cubic yttria, Y-site Sb, 6-fold O-coordinated Y site, mean distance 2.28 Å, total magnetic moment 0 μB for q = -2 and 1 μB for q = -3 by DD-r²SCAN (remark: a lower electronic state was found; it has rearranged away from the named sites; one charge is never the lowest (negative U); one vibration describes it poorly; such values missed their lab check) → Huang–Rhys factor in charge state -2, starting from the geometry of charge state -3 98, effective phonon energy ħΩ in charge state -2, along the -2/-3 configuration coordinate 19 meV, effective phonon energy ħΩ in charge state -3, along the -2/-3 configuration coordinate 18 meV
α-quartz SiO2 (P3221), C on O's site next to interstitial K, net spin 1 μB at charge +2 and 2 μB at charge +1, in a metastable form at charge +1 by HSE06 hybrid DFT (remark: it has rearranged away from the named sites; a lower electronic state was found; one vibration describes it poorly; such values missed their lab check) → Huang–Rhys factor in charge state +2, starting from the geometry of charge state +1 45, effective phonon energy ħΩ in charge state +2, along the +2/+1 configuration coordinate 47 meV, Huang–Rhys factor in charge state +1, starting from the geometry of charge state +2 210, effective phonon energy ħΩ in charge state +1, along the +2/+1 configuration coordinate 21 meV
antiferrodistortive STO, Ti-site Au, total spin moment of 1 μB in the -2 charge state and 0 μB in the -3 charge state by r2SCAN meta-GGA (remark: one charge is never the lowest (negative U); a lower electronic state was found; one vibration describes it poorly; depends on the cell's size; may include a distortion of the host itself; such values missed their lab check) → Huang–Rhys factor in charge state -2, starting from the geometry of charge state -3 68, effective phonon energy ħΩ in charge state -2, along the -2/-3 configuration coordinate 17 meV, Huang–Rhys factor in charge state -3, starting from the geometry of charge state -2 62, effective phonon energy ħΩ in charge state -3, along the -2/-3 configuration coordinate 18 meV
HfO2 (Pca21), N on O's site, on the O site with 3 Hf neighbours at a mean 2.10 Å, net spin 0 μB at charge +1 and 1 μB at charge 0 by r2SCAN meta-GGA (remark: a lower electronic state was found; one vibration describes it poorly; such values missed their lab check) → Huang–Rhys factor in charge state +1, starting from the geometry of charge state 0 27, effective phonon energy ħΩ in charge state +1, along the +1/0 configuration coordinate 50 meV, Huang–Rhys factor in charge state 0, starting from the geometry of charge state +1 110, effective phonon energy ħΩ in charge state 0, along the +1/0 configuration coordinate 36 meV
indium phosphide (InP), In-site Na, total spin moment of 0 μB in the 0 charge state and 1 μB in the -1 charge state by DD-r²SCAN (remark: the spin is unsure; one vibration describes it poorly; from an extrapolated curve; such values missed their lab check) → Huang–Rhys factor in charge state 0, starting from the geometry of charge state -1 27, Huang–Rhys factor in charge state -1, starting from the geometry of charge state 0 76
Cu2O (Pn-3m), Cl on O's site, net spin 0 μB at charge +1 and 1 μB at charge 0 by HISS (remark: it has rearranged away from the named sites; one charge is never the lowest (negative U); one vibration describes it poorly; such values missed their lab check) → Huang–Rhys factor in charge state +1, starting from the geometry of charge state 0 95, effective phonon energy ħΩ in charge state +1, along the +1/0 configuration coordinate 15 meV, effective phonon energy ħΩ in charge state 0, along the +1/0 configuration coordinate 16 meV, FWHM at 0 K of the luminescence from hole capture by a centre of charge 0 0.17 eV
α-Al2O3 (R-3c), N on O's site next to a vacancy of O, net spin 0 μB at charge +3 and 1 μB at charge +2, in a metastable form at charge +3 by HSE06 hybrid DFT (remark: a lower electronic state was found; one vibration describes it poorly; such values missed their lab check) → Huang–Rhys factor in charge state +3, starting from the geometry of charge state +2 30, effective phonon energy ħΩ in charge state +3, along the +3/+2 configuration coordinate 65 meV, Huang–Rhys factor in charge state +2, starting from the geometry of charge state +3 87, effective phonon energy ħΩ in charge state +2, along the +3/+2 configuration coordinate 49 meV
ZnTe (F-43m), vacancy of Zn, net spin 0 μB at charge 0 and 1 μB at charge -1 by HISS (remark: the spin is unsure; one vibration describes it poorly; from an extrapolated curve; such values missed their lab check) → Huang–Rhys factor in charge state 0, starting from the geometry of charge state -1 52
gallium arsenide (GaAs), As interstitial, spin state with total moment 0 μB for defect charge +1 and 1 μB for defect charge 0, metastable form of the defect at charge 0 by HISS (remark: one vibration describes it poorly; from an extrapolated curve; such values missed their lab check) → Huang–Rhys factor in charge state 0, starting from the geometry of charge state +1 47